Q: What does AM05 give for Co3Mo (space group #194) (using the Co3Ni cell parameters)?
A: The total magnetic moment per atom is 0.0 μB/atom.

Q: What does LDA (VWN) give for La2FePdGe4 (space group Amm2) (spins ferromagnetic)?
A: The total magnetic moment per atom is 0.2 μB/atom.

Task: estimate the r2SCAN result for CaMn3SiGe3O12 (space group #148) (using the CaCu3SiGe3O12 cell parameters).
Answer: total magnetic moment per atom 0.8 μB/atom

Task: estimate the r2SCAN result for MoMn3 (space group #63).
Answer: total magnetic moment per atom 0.7 μB/atom

Q: What does r2SCAN+rVV10 give for MgMnCoPt (space group #111) (biaxially strained by +2% in the (100) plane, cell otherwise fixed)?
A: The total magnetic moment per atom is 1.3 μB/atom.

Q: What does HSE06 give for BaEuCu2Se2F2 (space group #99) (biaxially strained by +2% in the (001) plane, cell otherwise fixed)?
A: The total magnetic moment per atom is 0.9 μB/atom.

Q: What does PBEsol give for NiAg2Mn2O6 (space group R-3) (remark: not the ground state)?
A: The total magnetic moment per atom is 0.7 μB/atom.

Q: What does SCAN give for ReNiSn (space group #215)?
A: The total magnetic moment per atom is 0.2 μB/atom.

Task: estimate the r2SCAN result for La2Fe17 (space group #166) (-2% (0001) biaxial strain).
Answer: total magnetic moment per atom 2.2 μB/atom

Task: estimate the HSE06 result for CaFe2Si2 (space group #139) (uniaxial ε_[001] = -3%, ε_⊥ = 0).
Answer: total magnetic moment per atom 0.4 μB/atom

Task: estimate the PBEsol result for NaInMoF6 (space group #149) (using the NaInTiF6 cell parameters).
Answer: total magnetic moment per atom 0.2 μB/atom

Q: What does PBEsol give for HfCoNi4 (space group #216) (using the HfPtNi4 cell parameters)?
A: The total magnetic moment per atom is 0.4 μB/atom.

Task: estimate the r2SCAN result for BaVP2 (space group #129).
Answer: total magnetic moment per atom 0.2 μB/atom

Task: estimate the HSE06 result for PtNi7 (space group #187) (+1.2% (0001) biaxial strain) (remark: doubtful: the cells may be in different spin or electronic states, so their differences needn't come from the stated change).
Answer: total magnetic moment per atom 0.8 μB/atom

Q: What does PBEsol+SOC give for MnRu5Ga4 (space group #123)?
A: The total magnetic moment per atom is 0.2 μB/atom.

Task: estimate the PBEsol+SOC result for U4ReOsAl6 (space group #164) (+1.5% uniaxial deformation along [0001]).
Answer: total magnetic moment per atom 0.6 μB/atom

Q: What does r2SCAN give for Ce2FeGe4 (space group #38) (uniaxial ε_[100] = +2%, ε_⊥ = 0)?
A: The total magnetic moment per atom is 0.3 μB/atom.

Task: estimate the rev-vdW-DF2 result for VZrS2Se2 (space group P-3m1) (at 1 GPa).
Answer: total magnetic moment per atom 0.2 μB/atom

Q: What does PBEsol give for Fe2Ni3Ge (space group #164) (remark: doubtful: the cells may differ in a second way, such as a distortion that only some of them made, so their differences needn't come from the stated change)?
A: The total magnetic moment per atom is 1.0 μB/atom.

Q: What does HSE06 give for AgNi2VS4 (space group #111) (-1% (001) biaxial strain)?
A: The total magnetic moment per atom is 0.2 μB/atom.

Q: What does r2SCAN give for NaLiMnS2 (space group #8)?
A: The total magnetic moment per atom is 0.0 μB/atom.

Task: estimate the mBEEF result for Hf2Ir2CoNiAl2 (space group P-4m2) (+2% uniaxial strain along [100]).
Answer: total magnetic moment per atom 0.2 μB/atom

Q: What does LDA give for RuFe3Zn4 (space group P4/mmm) (on the lattice of RuFe3Al4)?
A: The total magnetic moment per atom is 0.8 μB/atom.

Q: What does HSE06 give for FePd2Rh (space group #119)?
A: The total magnetic moment per atom is 1.3 μB/atom.

Q: What does revTPSS give for ordered Ba0.5Sr0.5CoO3 (space group #123) (input structure in space group P4/m)?
A: The total magnetic moment per atom is 0.5 μB/atom.

Task: estimate the TM result for VSnS3Se (space group #156).
Answer: total magnetic moment per atom 0.2 μB/atom

Q: What does r2SCAN give for YFe2 (space group #227)?
A: The total magnetic moment per atom is 1.2 μB/atom.
Measurements on it find a saturation moment per atom of 0.97 μB.

Q: What does r2SCAN give for ZnCrSi4O10 (space group #130)?
A: The total magnetic moment per atom is 0.2 μB/atom.

Q: What does r2SCAN+SOC give for LaCr2SiGeC (space group #99)?
A: The total magnetic moment per atom is 0.6 μB/atom.

Task: estimate the r2SCAN result for CoNiCu3 (space group #8) ([001], [010] shear strain component = +1.8%).
Answer: total magnetic moment per atom 0.5 μB/atom

Task: estimate the PBEsol+SOC result for Y3CoZn2 (space group P4/mmm) (at 1 GPa).
Answer: total magnetic moment per atom 0.1 μB/atom

Task: estimate the PBEsol result for Rb3NiO2 (space group #136) (opposite spins on successive (001) layers).
Answer: total magnetic moment per atom 0.0 μB/atom